Task: estimate the HISS result for the GaInPAs(100) surface (No. 25) (t<sub>film</sub> = 10.1 Å).
Answer: electron affinity 4.00 eV